{"formula": "Sc2Se2Te", "sg": "Immm, no. 71", "xc": "DFT-PBEsol", "remark": "without LO-TO splitting", "top optical phonon [cm-1]": 253}
{"formula": "W2IrRh", "sg": "Cmmm", "xc": "DFT-HSE06", "density of states within about 0.2 eV of the Fermi level [states/eV per atom]": 0.386}
{"formula": "K2BaSrI6", "sg": "R3", "xc": "DFT-PBEsol", "hole mass (harmonic mean over directions) [m_e]": 0.930, "shear modulus (Hill average) [GPa]": 3.52, "Young's modulus (Hill average) [GPa]": 9.70, "elastic constant C11 [GPa]": 19.41, "elastic constant C12 [GPa]": 13.11}
{"formula": "LiBaSeH", "sg": "P4/nmm, no. 129", "xc": "r2SCAN+D4", "static permittivity": 35.5}